First-principles data

- InGaZnO4 quenched into the amorphous state at 270 K ps⁻¹, In atom (with a share of the trapped electrons; neighbours O at 2.11, 2.18 and 2.23 Å; nearest metal In at 2.80 Å; 3.6 Å from the defect) at interstitial H (charge -1; as a hydroxyl; nearest metals Ga at 2.3 Å, Ga at 2.8 Å, In at 3.3 Å, In at 3.3 Å and In at 3.6 Å): DFT-r2SCAN (remark: such values missed their lab check, which had only other elements; a learned potential made the glass; metals trap two of the electrons, and in HSE06 such forms are almost never as stable as charge +1) quadrupole coupling C_Q of ¹¹⁵In -293 MHz, field-gradient asymmetry η 0.27
- In2O3 in the amorphous phase, In atom (bonded to 5 O at 2.06 to 2.25 Å), quenched sample no. 4, free of defects: LAK on r2SCAN geometries (remark: such values missed their lab check, which had only other elements; a learned potential made the glass) quadrupole coupling C_Q of ¹¹⁵In 264 MHz
- amorphous multicomponent oxide with In, Ga and Zn cations in a mole ratio of 4:1:1, In atom (bonded to 5 O at 2.08 to 2.18 Å), quenched sample no. 1, free of defects: LAK on r2SCAN geometries (remark: such values missed their lab check, which had only other elements; a learned potential made the glass; the sign means little, as η is near 1) quadrupole coupling C_Q of ¹¹⁵In 173 MHz
- amorphous multicomponent oxide with In, Ga and Zn cations in a mole ratio of 4:2:3, In atom (bonded to 6 O at 2.11 to 2.33 Å), quenched sample no. 1, free of defects: r2SCAN with semicore states (remark: such values missed their lab check, which had only other elements; a learned potential made the glass) quadrupole coupling C_Q of ¹¹⁵In 197 MHz